Q: What does r2SCAN+rVV10 give for a Hf atom (in Cl3HHfLaO2; bonded to O and 3 Cl, and to O of the surface) of the adsorbed product of the step La-O-H* + HfCl4 → La-O-HfCl3* + HCl (earlier: LaCp3 binds at O-H and loses Cp as CpH, then H2O replaces the grafted group's Cp with OH, releasing CpH (twice)) on (101) surface of α-cristobalite SiO2 with a single-silanol density of 4.9 nm⁻² (adsorbate coverage of 0.61 per nm²) (remark: the product may have lower forms)?
A: The bond length Hf-O is 1.83 Å, the shortest bond length Hf-Cl is 2.36 Å, the longest bond length Hf-Cl is 2.46 Å, the bond length Hf-O (to the surface) is 2.35 Å and the height above the adsorbate-free surface's top heavy atom is 1.6 Å.